Computed values

Calculations on Fe1 Ge1 Mg1 (Pnnm) with r²SCAN yield an atomic volume of 16.3 Å³/atom.